Calculations on a (11-1)-oriented surface of Rh2Th5 [C2/c] with r²SCAN yield a work function of 3.2 eV.
Calculations on the (210) surface of HfNb2Mo [Fm-3m] with r²SCAN yield a work function of 3.9 eV.